{"compound": "La₂O₇Zr₂", "space_group": "C2/m", "method": "DD-PBE0", "calculated E_g [eV]": 6.5}
{"compound": "Cu₃Ru₂Y", "space_group": "P6/mmm", "method": "hybrid DFT (HSE06)", "remark": "without LO-TO splitting", "highest Γ-point phonon frequency [cm^-1]": 299}